Simulation summary

With RPBE on rescaled rev-vdW-DF2 geometries, we obtain for substitutional Ti on the Ta site 0.6 Å below the N-terminated ε-TaN(10-11) surface (remark: the same calculation in rev-vdW-DF2 missed its lab check on pure metals) an E_sub (Ti replacing Ta, solid Ti and Ta as references) of -1.24 eV and a segregation energy ΔE_seg referenced to a like site 3.7 Å beneath the surface (negative values favour this site) of -0.25 eV.

Calculations on one H atom filling a monovacancy 4.5 Å beneath the Ti(0001) surface (H sitting off-center within the vacancy, E_f of the vacancy included) with BEEF-vdW on rescaled rev-vdW-DF2 geometries (remark: the same calculation in rev-vdW-DF2 missed its lab check on pure metals; magnetic, but relaxed without spin) yield a H-for-Ti substitution energy vs. ½ H2(g) and bulk Ti of 1.56 eV.

Calculations on Ag at one Si site 0.3 Å deep in the Si-terminated C49-TiSi2(021) slab (setting with a < c < b) with RPBE on rescaled rev-vdW-DF2 geometries (remark: the same calculation in rev-vdW-DF2 missed its lab check on pure metals; the real surface would probably be partly covered by its own adatoms) yield an E_sub (Ag replacing Si, solid Ag and Si as references) of 0.29 eV and a segregation energy ΔE_seg referenced to a like site 5.1 Å beneath the surface (negative values favour this site) of -1.07 eV.

With r2SCAN, we obtain for Be on Zr's site in amorphous Ru50Zr50 (mean over sites) (remark: not checked against measurements; a learned potential made the glass; only 1 site gave a value) a substitution energy relative to bulk Be and bulk Zr of 1.79 eV.

With r²SCAN+rVV10 on rescaled rev-vdW-DF2 geometries, we obtain for substitutional Zr at a top-layer Si site of Co/Si-terminated CoSi(100) (remark: the same calculation in rev-vdW-DF2 missed its lab check on pure metals; the slab may have a lower magnetic state; the clean slab may be magnetic) an E_sub (Zr replacing Si, solid Zr and Si as references) of 0.04 eV.

With r2SCAN, we obtain for Sb on Ti's site in amorphous TiN (mean over sites) (remark: not checked against measurements; a learned potential made the glass) a substitution energy relative to bulk Sb and bulk Ti of 5.41 eV.

With RPBE on rescaled rev-vdW-DF2 geometries, we obtain for Nb substituting for one Si atom at a depth of 2.3 Å in Mo/Si-terminated tetragonal MoSi2(110) (remark: the same calculation in rev-vdW-DF2 missed its lab check on pure metals) an E_sub (Nb replacing Si, solid Nb and Si as references) of 1.75 eV and a segregation energy ΔE_seg referenced to a like site 4.5 Å beneath the surface (negative values favour this site) of -0.50 eV.

With rev-vdW-DF2, we obtain for one Rh atom filling a single Co vacancy 1.9 Å beneath the Co/Si-terminated (110) facet of CoSi2 (remark: this method missed its lab check on pure metals) a reaction energy for substituting Rh for Co, consuming solid Rh and forming ferromagnetic solid Co of 0.12 eV and a segregation energy ΔE_seg referenced to a like site 3.8 Å beneath the surface (negative values favour this site) of 0.07 eV.